Simulation summary

SCAN gives a neutral interstitial H atom in Cr4W (space group I4/m, no. 87) (supercell of 25 atoms) an electronic DOS in a window of about ±0.4 eV centered on the Fermi energy of 0.666 states/eV per atom.
HSE06 hybrid DFT gives Ir substituting for Pt in RhPtCuAl (space group F-43m) (1 in 8) an electronic DOS in a window of about ±0.4 eV centered on the Fermi energy of 0.294 states/eV per atom.